Calculated properties

When the Mn_{Ga} defect in monoclinic ordered Ga0.125Al0.875N [Cm, #8] (an ordered alloy) is calculated with HSE06 hybrid DFT, the distance from the Mn atom to its nearest neighbour, N (charge +2) is 1.79 Å, the displacement of the Mn atom from the lattice site (charge +2) is 0.02 Å, the distance from the Mn atom to its nearest neighbour, N (charge +1) is 1.87 Å, the displacement of the Mn atom from the lattice site (charge +1) is 0.04 Å, the distance from the Mn atom to its nearest neighbour, N (charge 0) is 1.91 Å and the displacement of the Mn atom from the lattice site (charge 0) is 0.02 Å.